Calculated properties

Compound & Symmetry & System & Functional & Average volume per atom [Å³/atom] \\
\hline
In2Al5AsSb4P2 & Cm & -0.5% uniaxial strain along [100] & MACE-MPA-0 (machine-learned potential) & 27.3 \\
HfZrNbS6 & P3m1 & - & PBE+D3(BJ) & 20.5 \\
rhombohedral ClY & R$\bar{3}$m & - & r²SCAN+rVV10 & 28.0 \\
Cs2PbSnBr6 & P4/mmm & +2.4% uniaxial strain along [100] & CHGNet 0.3.0 (machine-learned potential) & 43.1 \\